DFT results

RbMnF4·H2O (space group #15)
functional: r2SCAN+U
principal component of the electric field gradient at the rubidium site: 3.49 ×10²¹ V/m²
EFG asymmetry parameter η at the Rb site: 0.69
magnitude of CQ(Rb): 11.3 MHz
highest Rb NQR frequency: 6.08 MHz
principal component of the electric field gradient at the oxygen site: -13.2 ×10²¹ V/m²
EFG asymmetry parameter η at the O site: 0.76

SrTeBr6 (space group #12)
functional: r2SCAN+rVV10
principal component of the electric field gradient at the strontium site: -4.44 ×10²¹ V/m²
EFG asymmetry parameter η at the Sr site: 0.52
magnitude of CQ(Sr): 32.8 MHz
highest Sr NQR frequency: 5.34 MHz
principal component of the electric field gradient at the tellurium site: 6.87 ×10²¹ V/m²
EFG asymmetry parameter η at the Te site: 0.01

Ca3Cu2Zn2Bi4 (space group #164)
functional: r2SCAN+rVV10
principal component of the electric field gradient at the copper site: 5.26 ×10²¹ V/m²
EFG asymmetry parameter η at the Cu site: 0.00
magnitude of CQ(Cu): 28.0 MHz
highest Cu NQR frequency: 14.0 MHz
principal component of the electric field gradient at the zinc site: 0.22 ×10²¹ V/m²
EFG asymmetry parameter η at the Zn site: 0.00

B-type aluminum metaphosphate
functional: DFT-r2SCAN
principal component of the electric field gradient at the aluminum site: -0.31 ×10²¹ V/m²
EFG asymmetry parameter η at the Al site: 0.52
magnitude of CQ(Al): 1.10 MHz
highest Al NQR frequency: 0.316 MHz

BaSr2Pd (space group #52)
functional: DFT-r2SCAN
principal component of the electric field gradient at the barium site: -4.93 ×10²¹ V/m²
EFG asymmetry parameter η at the Ba site: 0.56
magnitude of CQ(Ba): 28.2 MHz
highest Ba NQR frequency: 14.8 MHz
principal component of the electric field gradient at the strontium site: 3.60 ×10²¹ V/m²
EFG asymmetry parameter η at the Sr site: 0.24

KNiNpSe3 (space group #11)
functional: r2SCAN+rVV10
principal component of the electric field gradient at the potassium site: -0.75 ×10²¹ V/m²
EFG asymmetry parameter η at the K site: 0.47
magnitude of CQ(K): 1.10 MHz
highest K NQR frequency: 0.570 MHz
principal component of the electric field gradient at the nickel site: 3.77 ×10²¹ V/m²
EFG asymmetry parameter η at the Ni site: 0.77

Sr3Cu2Fe2O5S2 (space group #139)
functional: DFT-r2SCAN
principal component of the electric field gradient at the sulfur site: 1.39 ×10²¹ V/m²
EFG asymmetry parameter η at the S site: 0.00
magnitude of CQ(S): 2.34 MHz
highest S NQR frequency: 1.17 MHz

HgZrI4 (space group C2/c)
functional: r2SCAN+rVV10
principal component of the electric field gradient at the zirconium site: -2.24 ×10²¹ V/m²
EFG asymmetry parameter η at the Zr site: 0.49
magnitude of CQ(Zr): 9.51 MHz
highest Zr NQR frequency: 2.74 MHz

Tl2ZrBr4Cl2 (space group #12)
functional: r2SCAN+rVV10
principal component of the electric field gradient at the thallium site: -3.79 ×10²¹ V/m²
EFG asymmetry parameter η at the Tl site: 0.33
principal component of the electric field gradient at the zirconium site: -5.67 ×10²¹ V/m²
EFG asymmetry parameter η at the Zr site: 0.16
magnitude of CQ(Zr): 24.1 MHz
highest Zr NQR frequency: 7.20 MHz

NaTeI4 (space group #119)
functional: r2SCAN+rVV10
principal component of the electric field gradient at the sodium site: 0.06 ×10²¹ V/m²
EFG asymmetry parameter η at the Na site: 0.00
magnitude of CQ(Na): 0.142 MHz
highest Na NQR frequency: 0.071 MHz
principal component of the electric field gradient at the tellurium site: 30.0 ×10²¹ V/m²
EFG asymmetry parameter η at the Te site: 0.00

Y3NiPd (space group #12)
functional: DFT-r2SCAN
principal component of the electric field gradient at the nickel site: 4.94 ×10²¹ V/m²
EFG asymmetry parameter η at the Ni site: 0.22
magnitude of CQ(Ni): 19.3 MHz
highest Ni NQR frequency: 9.75 MHz
principal component of the electric field gradient at the palladium site: 8.90 ×10²¹ V/m²
EFG asymmetry parameter η at the Pd site: 0.25

LaRhAs (space group #109)
functional: DFT-r2SCAN
principal component of the electric field gradient at the arsenic site: -1.78 ×10²¹ V/m²
EFG asymmetry parameter η at the As site: 0.56
magnitude of CQ(As): 13.4 MHz
highest As NQR frequency: 7.05 MHz